DFT results

compound	space group	functional	volume [Å³ per atom]
Si2GeO6	C222	DFT (PBE)	15